Calculations on LiAlW7Si13N28 (R3) (temperature: 300) with Boltzmann equation in r2SCAN yield a mean width of the phonons, as a share of their frequency, at 300 K by the Boltzmann equation in r2SCAN of 0.45 %.
With Boltzmann equation in r2SCAN, we obtain for Al2Rh2Ru2TiZr (P-4m2, No. 115) (temperature: 300) a mean width of the phonons, as a share of their frequency, at 300 K by the Boltzmann equation in r2SCAN of 0.40 % and a share of the lattice thermal conductivity that is tunnelling between modes at 300 K by the Boltzmann equation in r2SCAN of 1.00 %.
With Boltzmann equation in r2SCAN, we obtain for Cr4Ga (R-3m) (temperature: 300) a mean width of the phonons, as a share of their frequency, at 300 K by the Boltzmann equation in r2SCAN of 0.30 % and a share of the lattice thermal conductivity that is tunnelling between modes at 300 K by the Boltzmann equation in r2SCAN of 1.00 %.
Calculations on delafossite copper aluminum dioxide (R-3m, No. 166) (temperature: 300) with Boltzmann equation in r2SCAN yield a mean width of the phonons, as a share of their frequency, at 300 K by the Boltzmann equation in r2SCAN of 1.82 % and a share of the lattice thermal conductivity that is tunnelling between modes at 300 K by the Boltzmann equation in r2SCAN of 0.24 %.